{"formula": "AgH3NBr", "sg": "P21/m", "case": "(010) surface, 5.9 Å film", "xc": "rev-vdW-DF2", "ionization potential (IP) [eV]": 5.32}
{"formula": "BeZn4S5", "sg": "No. 160", "case": "(11-20) facet, 7.4 Å thin film", "xc": "HSE06", "ionization potential (IP) [eV]": 6.86}
{"formula": "Hf2Pt3S7Se3", "sg": "No. 8", "case": "isolated sheet, 2-layer stack", "xc": "HSE06+D3(BJ)", "remark": "doubtful", "ionization potential (IP) [eV]": 5.95}
{"formula": "BeAg2I4", "sg": "I-42m", "case": "(101) surface, 11.2 Å film", "xc": "SCAN+rVV10", "ionization potential (IP) [eV]": 6.29}
{"formula": "CoCl3", "sg": "P-31m", "case": "sheet, 2 layers", "xc": "rVV10", "ionization potential (IP) [eV]": 6.72}
{"formula": "CsNaPtAs2", "sg": "No. 63", "case": "(100) facet, 13.6 Å thin film", "xc": "AM05", "ionization potential (IP) [eV]": 2.43}
{"formula": "SnGe4S4Te", "sg": "No. 160", "case": "(11-20) facet, 7.8 Å thin film", "xc": "TM", "ionization potential (IP) [eV]": 4.84}
{"formula": "Sb6S4Se2Te3", "case": "isolated sheet", "xc": "GAM", "remark": "doubtful", "ionization potential (IP) [eV]": 4.83}